Computed values

r²SCAN run on Sc₂PtSn (space group P2₁/m, monoclinic), V_Sc⁰ defect (next to 4 Pt, 5 Sc and 3 Sn), 32-atom cell, from the pure elements finished: formation enthalpy = 2.76 eV
r²SCAN run on La₃Y₁₂Sc (space group P4/mmm, tetragonal), V_Y⁰ defect (site 1 of 5), 32-atom cell, from the pure elements finished: formation enthalpy = 1.75 eV
GGA-PBEsol run on Y₅RhAu₄ (space group P4/mmm, tetragonal), Y_Au⁰ defect (8-fold site), 40-atom cell, from the pure elements finished: formation enthalpy = 2.82 eV
r²SCAN+rVV10 run on WPdNi4 (space group F-43m), neutral W vacancy, 24-atom cell, from the pure elements finished: formation enthalpy = 3.10 eV
HSE06 run on Fe₆Co₂PdNi₃ (space group P2/m, monoclinic), Ni_Fe⁰ defect (next to 3 Co, 4 Fe, 3 Ni and 2 Pd), 24-atom cell, from the pure elements (remark: doubtful: it includes the strain energy of another functional's geometry) finished: formation enthalpy = -0.49 eV
r²SCAN run on Ta₄B₃Sn (space group P6₃/mmc, hexagonal), Sn_Ta⁰ defect (6-fold site), 48-atom cell, from the pure elements finished: formation enthalpy = 6.28 eV
MACE-MPA-0 (machine-learned potential) run on Bi₂S₃ (bismuth sulphide) (space group P-1, triclinic), V_Bi⁰ defect (site 1 of 3), 30-atom cell, Bi-rich finished: formation enthalpy = 2.07 eV
LDA run on Sr₂Pd₄GeAs₃ (space group P-4m2, tetragonal), V_Pd⁰ defect (site 1 of 3), 30-atom cell, from the pure elements (remark: doubtful: it includes the strain energy of another functional's geometry) finished: formation enthalpy = 1.24 eV
HSE06 run on LaNb₂Ni₉ (space group C2/m, monoclinic), V_Ni⁰ defect (10-fold site), 36-atom cell, from the pure elements (remark: doubtful: it includes the strain energy of another functional's geometry) finished: formation enthalpy = 1.41 eV
GGA-PBEsol run on Ca₂ScAg₃ (space group P4/mmm, tetragonal), V_Ca⁰ defect, 24-atom cell, from the pure elements finished: formation enthalpy = 1.85 eV
r²SCAN run on La₃P₂S (space group P-3m1, trigonal), P_S⁰ defect, 54-atom cell, from the pure elements finished: formation enthalpy = 1.35 eV
SevenNet-0+D3(BJ) (machine-learned potential) run on CaBi2O6 (space group P-31m), neutral He interstitial, 27-atom cell, from the pure elements finished: formation enthalpy = 0.51 eV
HSE06 run on NaTl₂MnCl₆ (space group I4/m, tetragonal), V_Cl⁰ defect (next to 1 Mn), 30-atom cell, from the pure elements (remark: doubtful: it includes the strain energy of another functional's geometry) finished: formation enthalpy = 0.52 eV
HSE06 run on MgLaGa₂Al (space group I-4m2, tetragonal), V_Mg⁰ defect, 25-atom cell, from the pure elements (remark: doubtful: it includes the strain energy of another functional's geometry) finished: formation enthalpy = 0.85 eV
SevenNet-l3i5 (machine-learned potential) run on Au₃Bi₅Sb (space group P31m, trigonal), Bᵢ⁰ defect, 27-atom cell, from the pure elements finished: formation enthalpy = 1.94 eV
GGA-PBEsol run on CrSi₂ (chromium disilicide) (space group Fddd, orthorhombic), Si_Cr⁰ defect, 36-atom cell, Si-rich finished: formation enthalpy = 3.27 eV
GGA-PBEsol run on Sc₄PAsSb₂ (space group P2/m, monoclinic), As_P⁰ defect, 32-atom cell, from the pure elements finished: formation enthalpy = 0.23 eV
SevenNet-0 (machine-learned potential) run on Ba4TaRu3O12 (space group R-3m), neutral O vacancy (next to 2 Ru), 40-atom cell, from the pure elements finished: formation enthalpy = 2.99 eV
GGA-PBEsol run on Pb2ZrTiO6 (space group Cm), neutral Zr vacancy, 40-atom cell, from the pure elements finished: formation enthalpy = 13.78 eV
r²SCAN+SOC run on Y5Bi4Se (space group I4/m), neutral Y vacancy (next to 5 Bi and 1 Se), 30-atom cell, from the pure elements (remark: doubtful: it includes the strain energy of another functional's geometry) finished: formation enthalpy = 2.55 eV
HSE06 run on Sr₃VN₃ (space group Cmcm, orthorhombic), Nᵢ⁰ defect, 28-atom cell, from the pure elements finished: formation enthalpy = -0.17 eV
HSE06 run on Sr₂Au₆Zn₃ (space group R-3c, rhombohedral), V_Zn⁰ defect, 44-atom cell, from the pure elements (remark: doubtful: it includes the strain energy of another functional's geometry) finished: formation enthalpy = 0.95 eV
HSE06 run on CaCuW₂O₈ (space group P-1, triclinic), Hᵢ⁰ defect, 36-atom cell, from the pure elements (remark: doubtful: it includes the strain energy of another functional's geometry) finished: formation enthalpy = -0.02 eV
r²SCAN run on Fe₆IrGa (space group R-3m, rhombohedral), Fe_Ga⁰ defect, 32-atom cell, from the pure elements finished: formation enthalpy = 0.02 eV